Calculated properties

Formula	Space group	Functional	Bulk elastic modulus [GPa]
ZrSc3Mo6Cr2	R3m	MACE-MPA-0 (machine-learned potential)	145
SrCuFeB2	I-4m2, no. 119	SevenNet-l3i5 (machine-learned potential)	89
Ti4AuSiC2	P-6m2, no. 187	DFT-PBEsol	177
NaZnSb	F-43m, no. 216	DFT-PBEsol	38